First-principles data

formula & system & functional & remark & result \\
\hline
amorphous hydrogenated silicon-rich nitride (SiN:H) with 13 atomic percent hydrogen (simulation cell Si$_{52}$N$_{56}$H$_{16}$) & reaction Si-N + NH3 → Si-NH2 + H-N of one molecule with one Si-N bond, single representative site, d(Si–N) = 1.71 Å, attacked Si coordination: 1 H + 3 N, leaving N coordination: 3 Si, ∠Si–N–Si = 115° and 118° to the breaking bond & r2SCAN+rVV10 & the glass is a bond-switching model; the attacked bond doesn't fully break & calculated band gap E$_g$ at Γ for the transition structure 2.56 eV; calculated Γ–Γ gap of the periodic cell in the product configuration 2.66 eV \\
organosilicate glass (SiCOH) in porous form (methyl:Si = 2:3, cell formula Si$_{27}$C$_{18}$O$_{45}$H$_{54}$) & reaction Si-O + HF → Si-F + H-O of one molecule with one Si-O bond, attack on Si bonded to 3 O and 1 C, cleaving one 1.62 Å bond to O that bridges 2 Si at 136°, site chosen for low TS energy & PBE0-D3(BJ) on r2SCAN+rVV10 geometries & the glass is a bond-switching model; the highest of 2 saddles & calculated band gap E$_g$ at Γ for the transition structure 7.54 eV \\
non-crystalline SiO$_2$ & reaction Si-O + H2S → Si-SH + H-O of one molecule with one Si-O bond, for one representative 1.62 Å Si–O bond, attacked Si coordinated by 4 O, leaving O by 2 Si, Si–O–Si angle 142° & PBE0-D3(BJ) on r2SCAN+rVV10 geometries & a learned potential made the glass & calculated band gap at Γ of the host cell before the molecule is added 8.30 eV; calculated zone-center band gap of the supercell with the intact molecule next to the reaction site 6.13 eV; calculated band gap E$_g$ at Γ for the transition structure 6.48 eV; calculated Γ–Γ gap of the periodic cell in the product configuration 6.19 eV \\
amorphous Al2SiO5 & reaction Si-O + HF → Si-F + H-O of one molecule with one Si-O bond, at one 1.58 Å bond picked for a low transition state, with the attacked Si bonded to 4 O, and the leaving O to 1 Si and 1 Al at an angle of 142° to the bond & r2SCAN+rVV10 & a learned potential made the glass & calculated band gap at Γ of the host cell before the molecule is added 4.51 eV; calculated zone-center band gap of the supercell with the intact molecule next to the reaction site 4.55 eV \\